Calculated properties

Within PBE, zirconium iridium arsenide (Zr<sub>4</sub>Ir<sub>7</sub>As<sub>6</sub>) [Im-3m] is found to have a volume of 16.7 Å³ per atom.
Within r2SCAN+rVV10, lithium manganese zinc phosphide (LiMn<sub>2</sub>Zn<sub>2</sub>P<sub>3</sub>) [P3m1] is found to have an energy above competing phases of 58 meV/atom.
Within r2SCAN+D4, S<sub>2</sub>O<sub>2</sub>Cl<sub>5</sub> [R3] is found to have an energy of formation of -0.49 eV per atom.
Within r2SCAN, VCrB8 [P2/m] is found to have a shear modulus of 263 GPa and a Young's modulus of 588 GPa.
Within PBE, gadolinium palladium antimonide (GdPdSb) [P6<sub>3</sub>mc] is found to have a largest atomic moment of 6.94 μB, a magnetisation of 1.17 T, a size of the spin polarisation at Fermi level of 39 % and a lead of parallel spins over the best other order of 3 meV per magnetic atom.
Within HSE06, AgTeO<sub>3</sub> [P2<sub>1</sub>/m] is found to have a calculated least direct gap of 2.88 eV.
CoInCm<sub>2</sub>O<sub>6</sub> [P2<sub>1</sub>/c] was studied in r2SCAN, where its shear modulus equals 72 GPa and its Young's modulus equals 191 GPa.
Within r2SCAN, LiSr<sub>2</sub>IO<sub>6</sub> [C2/m] is found to have a calculated least direct gap of 3.44 eV.
Within PBE, SmAgSn [P63mc] is found to have a volume of 25.0 Å³ per atom.
Within r2SCAN, beryllium platinum sulfide (Be<sub>2</sub>PtS<sub>3</sub>) [P4<sub>2</sub>/mmc] is found to have an electronic permittivity by r2SCAN of 7.11.
Within r2SCANh, NaSbSe<sub>2</sub> [Pc] is found to have a volume of 28.3 Å³ per atom.
Within r2SCAN+rVV10, La<sub>4</sub>Be<sub>2</sub>Sb<sub>5</sub>As<sub>3</sub> [Pmm2] is found to have an energy of formation of -0.98 eV per atom.
terbium magnesium sulfide (Tb<sub>2</sub>MgS<sub>4</sub>) [C2/m] was studied in HSE06 (remark: 4f levels left out), where its calculated least direct gap equals 3.18 eV.
hexagonal diamond Si [P63/mmc] was studied in LAK, where its energy of formation equals 0.02 eV per atom.
Within r2SCAN+U, sodium calcium titanium oxide (Na<sub>2</sub>CaTiO<sub>4</sub>) [Pmn2<sub>1</sub>] is found to have an energy of formation of -2.78 eV per atom.
Within r2SCAN+DMFT on the frontier bands at 600 K, Ba2HfNbO6 [Fm-3m] (bands: r2scan, kelvin: 600) is found to have an instantaneous local moment along one axis by DMFT on the frontier bands of 1 μB.
titanium(III) oxide chloride (TiOCl) [Pmmn] (u: 6.0, double counting: following, kelvin: 600) was studied in PBEsol+DMFT at 600 K with U = 6 eV, paramagnetic, where its paramagnet's gap by DMFT equals 1.0 eV, its paramagnet's largest lasting local moment along one axis by DMFT equals 1.0 μB and its largest instantaneous local moment along one axis by DMFT equals 1.34 μB. In experiments on TiOCl (Pmmn), the band gap is 1.8 eV (bulk).
Within r2SCAN+rVV10, LiC<sub>6</sub>I [P3m1] is found to have a density of 2.95 g/cm³, an energy above competing phases of 50 meV/atom and a cohesive energy of 6.46 eV/atom.
Within r2SCAN, ScCd<sub>3</sub> intermetallic [P6<sub>3</sub>/mmc] is found to have a shear modulus of 28 GPa and a Young's modulus of 75 GPa.
Within r2SCAN, FeO(OH) [Imm2] is found to have a net moment of 0.00 μB per atom.
Li2Ag2SiTe4 [I-42m] was studied in the learned potential PET-MAD, at its own relaxed structure and not DFT's, where its volume by a learned potential equals 29.48 Å³ per atom, its formation energy by a learned potential equals -0.449 eV per atom and its energy above rivals by a learned potential equals 31 meV per atom.
Within r2SCAN, Na3Li4Cu2Cl11 [P-1] is found to have a net moment of 0.00 μB per atom.
Within HSE06, Hf3Ta2O11 [P21/c] is found to have a calculated least direct gap of 5.09 eV, a density of 9.49 g/cm³ and an energy above competing phases of 29 meV/atom.
cubic double perovskite Sr<sub>2</sub>MnTeO<sub>6</sub> was studied in r2SCAN, where its energy of formation equals -2.31 eV per atom.